Computed values

Formula & Space group & Case & Functional & Remark & Result \\
\hline
Hf3PtSe8 & C2/m & neutral Se vacancy (site 3 of 4), 36-atom cell & r2SCAN+D3(BJ) & doubtful & net spin moment of the cell 0.222 μB; largest spin moment on one atom 0.085 μB \\
IrB3 & P63/mmc & Al substituting for B (6-fold site), 1 in 54 & mBEEF & doubtful: it includes the strain energy of another functional's geometry & substitution energy 2.39 eV \\
La$_{6}$Te$_{3}$SeS$_{2}$ & C2/m & - & r²SCAN & - & shortest distance between two atoms 2.938 Å \\
CoGaGe & F-43m & (110) surface, 9.8 Å film & BEEF-vdW & - & density of states within about 0.2 eV of the Fermi level 0.672 states/eV per atom \\
CaCu$_{4}$Si$_{3}$ & P4/mmm & - & r²SCAN & - & lattice constant a 4.010 Å; lattice constant c 7.532 Å \\
(001) CoNi$_{4}$ surface & I4/m & 5.2 Å thick film & GGA-PBEsol & - & work function 5.00 eV \\
TiSi$_{2}$C$_{3}$ & Imm2 & Al$_{Si}$ defect, 1-in-10 replacement & HSE & - & calculated widest gap near the Fermi level 1.673 eV; calculated gap between filled and empty levels 0.000 eV \\
FeCoPt2Ni3 & P2/m & - & PBEsol+DMFT & - & largest lasting moment of a d shell in the paramagnet 2.601 μB; largest instantaneous moment of a d shell 2.816 μB \\
(11$\bar{2}$0) TaMoN surface & R3m & 7.4 Å thick film & BEEF-vdW & - & density of states within about 0.2 eV of the Fermi level 0.634 states/eV per atom \\
InSiS$_{3}$ & P$\bar{3}$1m & Sb$_{Si}$ defect, 1-in-6 replacement & HSE06+D3(BJ) & - & calculated widest gap near the Fermi level 0.568 eV; calculated gap between filled and empty levels 0.408 eV; net spin moment of the cell 1 μB; largest spin moment on one atom 0.192 μB \\
FeF2 & - & (001) film, about 10 Å thick & r²SCAN & not the ground state & net moment 1.33 μB per atom \\
Mo2V2Se7Te & Cm & - & PBEsol+DMFT & - & largest lasting moment of a d shell in the paramagnet 0.701 μB; largest instantaneous moment of a d shell 1.945 μB \\